According to GGA-PBEsol, SrPd2Sb in Pnma has a volume of 21.9 Å3/atom. At the CHGNet 0.3.0+D3(BJ) (machine-learned potential) level, rhombohedral CrI₃ in #148 shows a volume of 33.1 Å3/atom. According to r²SCAN, cubic BeO₂ in #205 has a volume of 6.5 Å3/atom. At the GGA-PBEsol level, orthorhombic Y₄CSeS in #74 shows a volume of 23.0 Å3/atom. At the PET-OMat-S (machine-learned potential) level, MoMn2Al in P4/mmm shows a volume of 12.8 Å3/atom. At the r²SCAN level, monoclinic CaZrGe₂O₇ in #5 shows a volume of 13.5 Å3/atom. At the r2SCAN+rVV10 level, Sc10FeRu in P-1 shows a volume of 21.7 Å3/atom. At the GGA-PBEsol level, tetragonal AgCu₅Zn₄ in #123 shows a volume of 12.6 Å3/atom. At the BEEF-vdW level, orthorhombic Mg₃PdAl in #59 (remark: doubtful: it relaxed to a cell whose proportions differ from the given one's by over 8%) shows a volume of 19.6 Å3/atom. At the GGA-PBEsol level, orthorhombic NbCo in #51 shows a volume of 13.7 Å3/atom. At the r2SCAN+D3(BJ)-ATM level, Ga4SeS3 in C2/m shows a volume of 22.6 Å3/atom. At the LDA level, tetragonal SrBa₂NSb in #123 shows a volume of 29.6 Å3/atom.